DFT results

When Rh(111)-supported Ti3 cluster (lowest flat-lying form) is calculated with DFT (PBEsol), the d_min(Ti-Ti) in the cluster is 3.35 Å, the nearest-neighbor distance to a surface Rh atom is 2.22 Å, the net atomic charge summed over the cluster, Bader method is 3.08 e, the net Hirshfeld spin moment of the cluster is 0.0 Bohr magnetons and the E_adh (vs. isolated cluster at its as-adsorbed geometry, positive if bound) is 17.19 eV.
We ran r²SCAN+rVV10 on a 4-atom Ti nanocluster on β-Si3N4(10-10) whose surface holds 4.5 NH2 and 4.5 NH per nm² (lowest heaped or upright form) and found that its d_min(Ti-Ti) in the cluster is 2.49 Å, its nearest-neighbor distance to a surface N atom is 2.09 Å, its net atomic charge summed over the cluster, Bader method is 1.43 e, its net Hirshfeld spin moment of the cluster is 3.9 Bohr magnetons and its E_adh (vs. isolated cluster at its as-adsorbed geometry, positive if bound) is 4.43 eV.